First-principles data

- c-silicon, S-Cl pair (S_Si–Cl_i), q = +1, point group Cs: HSE06 at r²SCAN's lattice bond length Cl-Si (at the defect, 64-site cell, one k-point) 2.057 Å, mean distance from S to 3 Si neighbours (for the defect's S, 64-site cell, one k-point) 2.319 Å
- gaseous GaMe2Et, name: ethyldimethylgallium: CCSD(T)//ωB97X-D3(BJ) vertical ionization energy 9.21 eV
- Mn at the coincidence boundary between Ru (0001) and trigonal α-quartz SiO2 (0001) terminated by O, one impurity atom per 0.82 nm², near-coincidence match of 13:4 surface cells, in-plane rotation 13.9°, misfit accommodated by straining SiO2 -0.9% and -0.9%: PBEsol (remark: the same calculation in r2SCAN missed its lab check; an idealized interface, with no sites tried inside the SiO2; the fracture surfaces are metastable; the bare oxygen-rich face may have a lower form) Rice-Wang change in the work of separation per solute atom (negative if embrittling) (solute on the Ru fracture surface) 0.54 eV
- gas-phase dissociative electron attachment e⁻ + SeCl(NHMe) → SeCl⁻ + NHMe: PBE0-D3(BJ)//ωB97X-D3(BJ) (remark: not checked against measurements) thermochemical threshold energy at 0 K 0.11 eV
- anatase titania, C hopping between interstitial positions, path: the lowest for long-range travel, charge +4: r²SCAN (remark: not checked against measurements) migration barrier 1.35 eV, migration volume (positive if pressure raises the barrier) 1.4 Å³, slope of the migration barrier with tensile biaxial strain in the (001) plane -59 meV/%, slope of the migration barrier with tensile strain under uniaxial stress along [100] (minimum over orientations) -34 meV/%, slope of the migration barrier with tensile strain under uniaxial stress along [100] (maximum over orientations) -14 meV/%
- the reaction H2O* + O* → 2 OH* on Si-terminated tetragonal WSi2(112): optB88-vdW//rev-vdW-DF2 (remark: not checked against measurements; the surface itself rearranges) reaction energy (each species adsorbed separately) -1.42 eV
- β-Ga2O3 (C2/m) with substitutional Nb_Ga at a concentration of 3.2×10²¹ cm⁻³ (8.33% of Ga sites), periodically repeated neutral dopants, site with 6 O neighbors and point symmetry m, r2SCAN lattice constants of the pristine host, no SOC: HSE06 on r²SCAN geometries (remark: not checked against measurements) magnetic moment per dopant 1.98 μB, magnetic moment on Nb 1.51 μB, magnetic moment on Nb's neighbors 0.03 μB
- F_O in amorphous In-Ga-Zn-O (In:Ga:Zn = 1:4:1), in place of an O atom that had two Ga neighbors at 1.83 and 1.87 Å and one In neighbor at 2.25 Å: HSE06 (remark: a learned potential made the glass; not checked against measurements; one site in one model) reaction energy of filling the O vacancy (negative if favourable) (from ½F2, charge 0 when empty and +1 when filled, Fermi level at the conduction band minimum) -4.24 eV, reaction energy of filling the O vacancy (negative if favourable) (from ½F2, charge +2 when empty and +1 when filled, Fermi level at the conduction band minimum) -5.09 eV
- a-SiO2 functionalized with OH at 4.1 groups/nm², C atom (in a molecule with no bond to the surface; bonded to H and 2 C; one of 4 alike) of intact adsorbed benzotriazole, surface coverage 0.69 nm⁻²: r²SCAN ΔSCF on r²SCAN+rVV10 geometries (remark: not checked against measurements; one small patch, and a learned potential made the glass; the surface is metastable, as it has a lower form) core-level C 1s binding-energy shift (relative to C bonded to H and 2 C in gaseous benzotriazole, 1.38 and 1.41 Å from its heavy neighbours) -0.57 eV, initial-state part of the C 1s shift (relative to C bonded to H and 2 C in gaseous benzotriazole, 1.38 and 1.41 Å from its heavy neighbours) 0.21 eV, final-state (screening) part of the C 1s shift (relative to C bonded to H and 2 C in gaseous benzotriazole, 1.38 and 1.41 Å from its heavy neighbours) -0.78 eV
- wurtzite GaN (P63mc), vacancy of Ga next to interstitial F, charge +1, spin 3/2, about C3v symmetry, nucleus: Ga with 4 N at 1.93 to 1.94 Å, 1.93 Å from the atom with the most spin, mean of 3 alike: HSE06 (remark: a state with opposed spins is lower; the ground state is unsure; the isotropic part lacks core polarization) principal ⁶⁹Ga hyperfine value (smallest in size) -30.6 MHz, principal ⁶⁹Ga hyperfine value (middle in size) -33.7 MHz, principal ⁶⁹Ga hyperfine value (largest in size) -34.8 MHz
- splitting of adsorbed OH into hydrogen and oxygen adatoms on the aluminum-terminated (110) face of gamma-phase TiAl: harmonic transition-state theory on RPBE//rev-vdW-DF2 log10 of the forward rate constant in s⁻¹ (200 °C) 7.3, log10 of the forward rate constant in s⁻¹ (300 °C) 8.3, log10 of the forward rate constant in s⁻¹ (400 °C) 9.0, log10 of the backward rate constant in s⁻¹ (300 °C, per site at unit coverages) -1.2
- zinc blende gallium(III) phosphide (F-43m), Cl on the P site, ground-state structure at each charge state q: r²SCAN (remark: not checked against measurements) lowest principal value of the elastic dipole (positive if it expands the crystal) (charge 0) -7.7 eV, middle principal value of the elastic dipole (positive if it expands the crystal) (charge 0) 5.5 eV, highest principal value of the elastic dipole (positive if it expands the crystal) (charge 0) 10.7 eV
- cobalt disilicide (CoSi2), (153) surface, fluorite-type, no reconstruction, stepped surface with (111) terraces ending in a full Si-Co-Si layer, edge termination ranked third in stability by PBEsol at the midpoint of the chemical potential range, minimum coordination number 4 (on Co), Si-deficient by 1 atom per period with respect to the crystal and its terraces: r²SCAN+rVV10 on rescaled PBEsol geometries (remark: not checked against measurements) surface energy (chemical potentials midway between the pure elements' limits) 2.60 J/m2
- bare monoclinic ZrO2(-111), ordered monolayer of the thiol C2H6S (R-SH → RS* + H*, R = ethyl, H* on a surface anion), 4.51 molecules per nm², 2 per cell: optB88-vdW on rev-vdW-DF2 geometries (remark: this kind of calculation missed its lab check; such changes were mostly too negative; protons moved, so the layer isn't quite the equation's product) change in work function on coating (the step in the vacuum level, with no band bending) -1.43 eV
- gas-phase dissociation ScMe → Sc + CH3: CCSD(T)//ωB97X-D3(BJ) (remark: not checked against measurements) bond dissociation energy at 0 K 2.35 eV
- hexagonal lanthanum(III) oxide (P-3m1), H-H pair (H_i–H_i), charge +2, at a 4-fold site of O, C1 but nearly Cs symmetry: RPBE at r²SCAN's lattice bond length H-O (the 2nd shortest at the defect) 0.997 Å, distance H···O (to the nearest acceptor that one of the defect's two H faces) 1.68 Å, bond length H-O (the shortest at the defect) 0.996 Å, distance H···O (to the nearest acceptor that the other of the defect's two H faces) 1.697 Å